DFT results

transition-state theory on optB88-vdW//r²SCAN+rVV10 (no better than guessing on published processes) predicts that the initial uptake of tricarbonyl(trimethylenemethane)ruthenium after the inhibitor 2,2,6,6-tetramethyl-3,5-heptanedione (enol) (100 Pa; a full layer wherever it stays) on bare Ru(0001) versus methylated amorphous SiO2 (a model of SiOCH), with 2.8 Si-CH3 and 1.4 OH per nm² (precursor pressure of 10 Pa) (remark: r2SCAN+rVV10 missed its lab check on sticking probabilities; first steps on ideal surfaces, not a film's selectivity; one patch of a glass that a learned potential made; the limits are for a further step that takes 1 s or no time; the slab may have a lower form; this approach missed its lab check on selectivity; uptake on Ru(0001) is rough; uptake on SiOCH may be too low) has a lower limit of log10 of the uptake rate on Ru(0001) over that on SiOCH (250 °C) of -9.6, a lower limit of log10 of the uptake rate on Ru(0001) over that on SiOCH (350 °C) of -8.1, a upper limit of log10 of the uptake rate on Ru(0001) over that on SiOCH (250 °C) of -7.9 and a upper limit of log10 of the uptake rate on Ru(0001) over that on SiOCH (350 °C) of -4.6.